First-principles data

With PET-OMat-S (machine-learned potential), we obtain for IrCu (space group C2/m) a formation enthalpy of 0.1 eV per atom.

With OFR2, we obtain for Zr6C3N2 (space group C2/m) (remark: doubtful: it includes the strain energy of another functional's geometry) a formation enthalpy of -1.4 eV per atom.

Calculations on Hg4Zn4SeSTe6 (space group P1) with DFT (PBEsol) yield a formation enthalpy of -0.3 eV per atom.

Calculations on HfZrSe2Te2 (space group Pm) with r2SCAN meta-GGA (remark: doubtful: it includes the strain energy of another functional's geometry) yield a formation enthalpy of -1.3 eV per atom.

Calculations on 9R perovskite barium metasilicate with SCAN+rVV10 yield a formation enthalpy of -3.1 eV per atom. Measurements on BaSiO3 (P212121) find a formation enthalpy of -389.18 kcal/mol, or -3.3753 eV/atom (298 K).

With MACE-MPA-0 (machine-learned potential), we obtain for PGO (space group P3) a formation enthalpy of -1.6 eV per atom.

Calculations on an atomically thin sheet of Hf2NbSnS8 (space group P2/m) (1 layer) with r2SCAN+D3(BJ)-ATM+SOC (remark: doubtful: it includes the strain energy of another functional's geometry) yield a formation enthalpy of -1.3 eV per atom.

With DFT (PBEsol), we obtain for Sc5SbP3Se (space group Cm) a formation enthalpy of -1.5 eV per atom.